With r²SCAN, we obtain for Cs$_{2}$Cr$_{3}$Te$_{6}$ (C2/m) (remark: the magnetic order is undecided) a largest atomic moment of 3.16 μB, a magnetisation of 0.26 T, a size of the spin polarisation at Fermi level of 37 % and a lead of parallel spins over the best other order of 0.0 meV per magnetic atom. Calculations on skutterudite FeSb$_{3}$ with r²SCAN yield a largest atomic moment of 1.70 μB, a magnetisation of 0.00 T, a size of the spin polarisation at Fermi level of 0.00 % and a lead of parallel spins over the best other order of -42 meV per magnetic atom. Calculations on V$_{2}$Mn$_{3}$Ga (Cmmm) with r²SCAN yield a largest atomic moment of 3.16 μB, a magnetisation of 0.59 T and a size of the spin polarisation at Fermi level of 39 %. With r²SCAN, we obtain for Sc$_{6}$Co$_{2}$In (Immm) a largest atomic moment of 0.79 μB, a magnetisation of 0.01 T, a size of the spin polarisation at Fermi level of 4 % and a lead of parallel spins over the best other order of 4 meV per magnetic atom. Calculations on franklinite (ZnFe$_{2}$O$_{4}$) with r²SCAN yield a largest atomic moment of 3.90 μB, a magnetisation of 0.00 T and a lead of parallel spins over the best other order of -34 meV per magnetic atom. Experimentally, ZnFe2O4 (Fd-3m) has an ordered moment of 4 μB (spinel, for Fe, extrapolated to 0 K). Experimentally, ZnFe2O4 (spinel, Fd-3m) has a saturation magnetisation of 0.276 T (film, nanostructure, sputtered, annealed 300 C in air, nanocrystalline, cation-disordered, field in plane). With r²SCAN, we obtain for Ni$_{2}$V$_{4}$O$_{9}$ (Cc) a largest atomic moment of 1.55 μB, a magnetisation of 0.16 T and a lead of parallel spins over the best other order of -42 meV per magnetic atom. Calculations on MnFeAl (P4/nmm) with r2SCAN+rVV10 yield a largest atomic moment of 3.50 μB, a magnetisation of 0.00 T, a size of the spin polarisation at Fermi level of 0.00 % and a lead of parallel spins over the best other order of -4 meV per magnetic atom. With r²SCAN, we obtain for RhV2S4 (C2/m) a largest atomic moment of 1.56 μB, a magnetisation of 0.00 T, a size of the spin polarisation at Fermi level of 0.00 % and a lead of parallel spins over the best other order of -112 meV per magnetic atom. Calculations on Fe$_{13}$Ga$_{3}$ (Amm2) with r²SCAN yield a largest atomic moment of 2.79 μB, a magnetisation of 2.03 T, a size of the spin polarisation at Fermi level of 43 % and a lead of parallel spins over the best other order of 108 meV per magnetic atom. Calculations on MnReF$_{6}$ (R$\bar{3}$) with r2SCAN+U yield a largest atomic moment of 4.26 μB and a magnetisation of 0.21 T. Calculations on Mn$_{12}$Ru$_{17}$ (I$\bar{4}$3m) with r²SCAN yield a largest atomic moment of 3.10 μB, a magnetisation of 0.00 T, a size of the spin polarisation at Fermi level of 0.00 % and a lead of parallel spins over the best other order of -360 meV per magnetic atom. With r²SCAN, we obtain for Fe5Ir (P-3m1) a largest atomic moment of 2.96 μB, a magnetisation of 2.30 T, a size of the spin polarisation at Fermi level of 56 % and a lead of parallel spins over the best other order of 77 meV per magnetic atom.